* phosphorus-doped oxide (PSG) with 1 P per 8 Si (Si32P4O74 cell), one H2 molecule, at rest in the deepest energy well of a single cell, centered 2.94 Å from the closest atom of the undisturbed matrix, with a closest contact of 2.75 Å between H and O: r²SCAN+rVV10 (remark: the glass is a bond-switching model) net Bader charge on the molecule 0.01 e, intramolecular bond distance 0.747 Å, Δr_max of the host atoms 0.03 Å, ΔE_strain of the amorphous host 0.00 eV
* a-Al2O3 (7.2 F/nm²), surface Al atom (bonded to 4 O and F, and to Cl of the adsorbate; 1.7 Å below the adsorbate-free surface's top heavy atom) beside intact adsorbed ZrCl4, surface coverage 0.90 nm⁻²: r²SCAN ΔSCF on r²SCAN+rVV10 geometries (remark: its lab check passed, but had no case like this; one small patch, and a learned potential made the glass; the surface is metastable, as it has a lower form; its calibration, in a metal, may not carry over; a bond of the surface opens) Al 2p3/2 core-electron binding energy (CEBE) from the adsorbate-free substrate's vacuum level on a scale anchored to one measured line 81.65 eV